| formula | symmetry | system | observed | theory | remark | electron work function [eV] |
|---|---|---|---|---|---|---|
| ZnRh5 | - | (101)-cut slab, about 10 Å thick ({331} on the underlying cubic axes), with Pt for the outermost Rh | - | r²SCAN | - | 4.94 |
| In2Au2Ca | I4/mmm | (100) surface, 4.3 Å film | - | r²SCAN | - | 4.04 |
| GaPt2La | P63/mmc | (10-10) surface, 15.2 Å film | - | GGA-PBEsol | - | 3.72 |
| FeIr2Rh | I4/mmm | (100) surface, 5.7 Å film | - | r2SCAN+rVV10 | - | 5.11 |
| PtLa3Te2 | I4/mmm | (100) surface, 4.5 Å film | - | HSE06 | - | 2.67 |
| Ir3Cr | Pm-3m | (311) surface, 4.6 Å film | - | GGA-PBEsol | - | 5.08 |
| Ag2Ca3 | P4/mbm | (100) surface, 4.0 Å film | - | vdW-DF-cx | - | 2.78 |
| TcNa2I6 | R-3 | 2D sheet, 3 layers | - | r²SCAN | - | 6.03 |
| ZnIr2Zr | Fm-3m | (110) surface, 6.6 Å film | - | r2SCAN+SOC | - | 4.49 |
| NiS2 | Pnnm | (100) surface, 18.1 Å film | - | SOGGA | - | 5.03 |
| MnTaTi2 | P4/mmm | (110) surface, 4.2 Å film | - | optB88-vdW | - | 4.43 |
| NiHf2Ge2 | C2/m | (001) surface, 8.5 Å film | - | HSE06 | - | 3.88 |
| LaPtGa2 | - | (001) film, about 9 Å thick (on the ordered crystal's own axes), with Sn for the outermost Ga | - | r²SCAN | - | 4.25 |
| Ru | Fm-3m | (110) surface, 8.0 Å film | Ru (P63/mmc): work function = 4.73 eV (contact potential difference) | r²SCAN | - | 4.26 |
| AuBi2Sb | R-3m | (11-20) surface, 10.7 Å film | - | GGA-PBEsol | - | 4.34 |
| Ti8AlSb2 | C2/m | (001) surface, 12.7 Å film | - | HSE06 | - | 3.80 |
| Mn2YSi | R3m | (11-20) surface, 11.5 Å film | - | vdW-DF2 | - | 4.27 |
| CrMo | Fd-3m | (111) surface, 13.8 Å film | - | mTASK | - | 3.76 |
| InZr4SiC2 | P-6m2 | (11-20) surface, 6.6 Å film | - | GGA-PBEsol | - | 3.04 |
| BiSn2Au3 | P21/m | (100) surface, 14.4 Å film | - | r²SCAN | - | 4.31 |
| Ti2WRu | P4/mmm | (110) surface, 4.3 Å film | - | GGA-PBEsol | - | 4.17 |
| Rh3Ru | P4/mmm | (110) surface, 7.5 Å film | - | SCAN+rVV10 | - | 5.18 |
| V2Al3 | P4132 | (001) surface, 6.6 Å film | - | LDA | - | 4.11 |
| Sr2InSn | P21/m | (100) surface, 6.2 Å film | - | r²SCAN | - | 3.06 |
| PtCa2P | - | (010)-cut slab, about 9 Å thick (on the ordered crystal's own axes), with Sr for the outermost Ca | - | HSE06 | doubtful: this k-mesh is coarse for a metal | 2.69 |
| MoW | P4/nmm | (100) surface, 8.9 Å film | - | HSE06 | - | 4.81 |
| V7Si | I4/mmm | (100) surface, 8.4 Å film | - | HSE06 | - | 4.63 |
| Ga2Sr2BaSi2 | Immm | (100) surface, 10.4 Å film | - | r2SCAN+SOC | - | 3.09 |
| RhCuSe4 | P2/m | (100) surface, 14.4 Å film | - | r²SCAN | - | 5.96 |
| RhRu5 | C2/m | (100) surface, 4.7 Å film | - | GGA-PBEsol | - | 4.69 |
| Sn6Cu5Co | R-3 | (11-20) surface, 10.6 Å film | - | LDA | - | 4.62 |
| RhMnP | Pnma | (001) surface, 14.0 Å film | - | rMS-RPBEl | - | 4.26 |